Calculated properties

1. monoclinic Ga23BeRu8 (space group C2/m, No. 12): r²SCAN energy of formation -0.36 eV/atom
2. CaInI3 (space group Pnma): HSE06 energy of formation -1.27 eV/atom